HSE06 run on alpha-quartz silica (space group P3₂21), arsenic interstitial (remark: a lower state may be missing; a charge may not be stable; the host's gap may be too narrow; this method missed its lab check) finished: E(2+/+) - E_VBM = 3.02 eV, E_CBM - E(2+/+) = 4.81 eV, E(+/0) - E_VBM = 3.11 eV, E_CBM - E(+/0) = 4.71 eV
HSE06 run on silicon (Si), substitutional rhodium (remark: not converged with the cell's size; less sure for a partly filled d or f shell) finished: E(0/−) - E_VBM = 0.97 eV, E_CBM - E(0/−) = 0.17 eV; vs observed: Si (Fd-3m): defect level below the conduction band = 0.32 eV (single crystal, for Rh, acceptor, substitutional, quenched sample), defect level below the conduction band = 0.33 eV (for Rh, acceptor, substitutional, hydrogenated sample)
r2SCAN+rVV10 run on atomic tungsten adsorbed on suspended monolayer 2H-WSe₂ subjected to 2% equibiaxial tension (remark: the same atoms are lower as another defect; such values missed their lab check) finished: E(+/0) - E_VBM = 0.25 eV, E_CBM - E(+/0) = 1.21 eV, (+1/0) transition level referenced to vacuum = -5.19 eV, E(0/−) - E_VBM = 1.31 eV, E_CBM - E(0/−) = 0.14 eV, (0/-1) transition level referenced to vacuum = -4.13 eV
r2SCAN run on β-silicon nitride, nitrogen vacancy neighboring germanium on the silicon site, N site surrounded by 3 Si atoms averaging 1.73 Å away, m_tot(q = +3) = 0 μB, m_tot(q = +2) = 1 μB (remark: one charge is never the lowest (negative U); one charge would lose its carrier to a band; this method missed its lab check) finished: E(3+/2+) - E_VBM = -0.18 eV, E_CBM - E(3+/2+) = 5.17 eV